Computed values

SevenNet-0 (machine-learned potential) predicts that Ag1 Au2 Cu2 Ni3 [R3m] has an atomic volume of 13.8 Å³ per atom. DFT (PBEsol) predicts that TlPbGeO3F [P-6m2] has an atomic volume of 19.5 Å³ per atom. DFT (PBEsol) predicts that Co1 Ir1 Mn6 [P4/mmm] has an atomic volume of 10.8 Å³ per atom. PBEsol+D3(BJ) gives C5 N4 [R3c] an atomic volume of 13.5 Å³ per atom. DFT (PBEsol) predicts that AuSbSe [C2/m] has an atomic volume of 24.9 Å³ per atom. DFT (PBEsol) predicts that Al1 Ga1 V6 [P4̄m2] (-1% biaxial strain in the (001) plane) has an atomic volume of 13.3 Å³ per atom. TPSS gives Mo1 Ti1 V4 [F4̄3m] an atomic volume of 14.3 Å³ per atom. r2SCAN meta-GGA predicts that Ag1 Ga1 Sc1 [P6̄m2] has an atomic volume of 18.4 Å³ per atom.